A two-dimensional (2D) nanosheet of rhombohedral Sb2Se2Te [R-3m] (layer count 1) was studied in r2SCAN+D4, where its hole mass (harmonic mean over directions) equals 0.641 m_e.
orthorhombic InAlY2N4 [Pmm2] was studied in DFT-PBE (remark: doubtful), where its hole mass (harmonic mean over directions) equals 0.550 m_e.
orthorhombic Nb3TaAl4O16 [Immm] was studied in mBJ, where its hole mass (harmonic mean over directions) equals 1.892 m_e.
monoclinic Ge8S4TeSe3 [Cm] was studied in revPBE, where its hole mass (harmonic mean over directions) equals 0.305 m_e.
Within rev-vdW-DF2, orthorhombic InScN2 [Pmmn] is found to have a hole mass (harmonic mean over directions) of 0.579 m_e.
tetragonal TiZrHfGeO8 [I-4] was studied in DFT-PBE, where its hole mass (harmonic mean over directions) equals 2.141 m_e, its shear modulus (Hill average) equals 53.60 GPa, its Young's modulus (Hill average) equals 147.7 GPa, its elastic constant C11 equals 373.8 GPa, its elastic constant C12 equals 170.9 GPa and its elastic constant C13 equals 118.0 GPa.
Within GLLB-SC, SnPtS2Se2 [P2/m] is found to have a hole mass (harmonic mean over directions) of 0.325 m_e.
Within DFT-PBEsol, trigonal Zn2MgCd3Te6 [P31m] is found to have a hole mass (harmonic mean over directions) of 0.235 m_e, a shear modulus (Hill average) of 15.52 GPa, a Young's modulus (Hill average) of 41.49 GPa, a highest zone-centre vibration of the computed cell of 232.0 cm⁻¹, an energy of mixing from CdZnTe2 and CdMgTe2 in the P3m1 structure of -1.292 meV/atom and a Poisson's ratio (Hill average) of 0.337.
Na3Ta2NbO9 [P-3m1] was studied in DFT-PBE (remark: doubtful), where its hole mass (harmonic mean over directions) equals 1.647 m_e.
Within WC, K2AgAuO4 [P-1] (remark: doubtful: the gap is so narrow that the bands may be inverted) is found to have a hole mass (harmonic mean over directions) of 1.447 m_e.
Within DFT-PBEsol, ScAlO3 [R3c] is found to have a hole mass (harmonic mean over directions) of 1.058 m_e, a shear modulus (Hill average) of 103.3 GPa, a Young's modulus (Hill average) of 262.3 GPa, an elastic constant C11 of 383.5 GPa, an elastic constant C12 of 178.2 GPa and an elastic constant C13 of 99.54 GPa. In experiments on ScAlO3 (perovskite, Pnma), the shear modulus is 140 GPa (isotropic aggregate).
Within DFT (LDA), a two-dimensional (2D) nanosheet of trigonal WSSe [P-3m1] (layer count 1) (remark: doubtful) is found to have a hole mass (harmonic mean over directions) of 2.717 m_e.
Within DFT-PBE, a two-dimensional (2D) nanosheet of monoclinic MoW2S5Te [Cm] (layer count 1) (remark: doubtful) is found to have a hole mass (harmonic mean over directions) of 0.528 m_e.
monoclinic Al3Ga2As2P3 [Cm] was studied in DFT (LDA), where its hole mass (harmonic mean over directions) equals 0.349 m_e.
tetragonal ZnCdMg2O4 [P4mm] was studied in DFT-PBEsol, where its hole mass (harmonic mean over directions) equals 0.675 m_e, its shear modulus (Hill average) equals 69.78 GPa, its Young's modulus (Hill average) equals 182.2 GPa, its elastic constant C11 equals 273.9 GPa and its elastic constant C12 equals 92.36 GPa.
Sc2AlN3 [C2/m] was studied in DFT-PBEsol (remark: doubtful: the gap is so narrow that the bands may be inverted), where its hole mass (harmonic mean over directions) equals 0.416 m_e.
tetragonal SnSiO4 [I41md] was studied in DFT-PBEsol, where its hole mass (harmonic mean over directions) equals 1.352 m_e, its shear modulus (Hill average) equals 87.35 GPa, its Young's modulus (Hill average) equals 230.8 GPa, its elastic constant C11 equals 409.7 GPa, its elastic constant C12 equals 10.03 GPa and its elastic constant C13 equals 156.7 GPa.
Within DFT (LDA), monoclinic Sb8Se5S7 [Pm] is found to have a hole mass (harmonic mean over directions) of 0.639 m_e.
orthorhombic WV2TiO10 [Pmn21] was studied in DFT-PBE (remark: doubtful), where its hole mass (harmonic mean over directions) equals 2.238 m_e.
Within mBJ, BaPbHfZrO6 [Pmmm] (remark: doubtful) is found to have a hole mass (harmonic mean over directions) of 0.671 m_e.
orthorhombic ZnMgSiO4 [Imma] was studied in AM05, where its hole mass (harmonic mean over directions) equals 1.134 m_e.
monoclinic Mo2WS4Se2 [Cm] was studied in PBE+D3(BJ), where its hole mass (harmonic mean over directions) equals 0.736 m_e.
A two-dimensional (2D) nanosheet of orthorhombic In2TeSe [Pmn21] (2 layers thick) was studied in r2SCAN+D3(BJ), where its hole mass (harmonic mean over directions) equals 2.376 m_e.
rutile HfO2 [P42/mnm] was studied in LAK, where its hole mass (harmonic mean over directions) equals 1.952 m_e.